Computed values

Calculations on AlZn2Zr3 (P4/mmm) with r2SCAN meta-GGA yield a spectral width of the indefinite-permittivity range of 0.00 eV and a mean imaginary dielectric constant ε₂ due to interband transitions at wavelengths of 800 to 2500 nm of 35.

Calculations on LaCa2BaTe4 (P2/m) with r2SCAN+rVV10 yield a Fermi-level density of states of 0.32 per eV per atom.

Calculations on Au5AgPd6 (P2/m) with r2SCAN meta-GGA yield a Fermi-level density of states of 0.48 per eV per atom.

With r2SCAN meta-GGA, we obtain for GaAu4La5 (P4/mmm) an average atomic basin volume of lanthanum from Bader analysis of 23.1 Å3, an average atomic basin volume of gold from Bader analysis of 30.9 Å3 and an average atomic basin volume of gallium from Bader analysis of 29.2 Å3.

With r2SCAN+rVV10, we obtain for C15H10ClN3O5 (P-1) an occupation n_2p per N atom of 2.8, a VBM-referenced center of mass of the occupied N 2p partial DOS of -6.30 eV, an occupation n_3p per Cl atom of 5.0 and a VBM-referenced center of mass of the occupied Cl 3p partial DOS of -4.11 eV.

Calculations on CrZnKTe3 (P21/m) with r2SCAN+rVV10 yield a Cr magnetic moment of 3.22 Bohr magnetons.

Calculations on Zn3AuCo2 (Cmmm) with r2SCAN meta-GGA yield a magnetic moment per atom of 0.50 Bohr magnetons per atom.

With r2SCAN+rVV10, we obtain for Y4SbAsTe2 (P2/m) an average Y Bader charge of 1.71 e, an average Sb Bader charge of -1.88 e, an average As Bader charge of -2.03 e and an average Te Bader charge of -1.47 e.

Calculations on TlCeCoS3 (P21/m) with r2SCAN+rVV10 yield a magnetic moment per atom of 0.00 Bohr magnetons per atom.

Calculations on Hf3O (P6322) with r2SCAN meta-GGA yield a stiffness matrix element C11 of 248 GPa, a stiffness matrix element C12 of 125 GPa, a stiffness matrix element C13 of 101 GPa, a stiffness matrix element C33 of 288 GPa and a stiffness matrix element C44 of 101 GPa.

Calculations on (N2H6)Br2·2H2O (P21/c) with r2SCAN+rVV10 shifted to the HSE06 gap yield a static index of refraction (electronic only) of 1.67, a high-frequency dielectric constant ε∞ of 2.80, a refractive index at 589 nm of 1.70, a long-wavelength Δn of 0.046, a double refraction for 589 nm light of 0.050 and an Abbe's number of 43.

Calculations on SnGa5Y3O14 (P321) with r2SCAN meta-GGA yield a formation energy per atom of -2.63 eV atom⁻¹.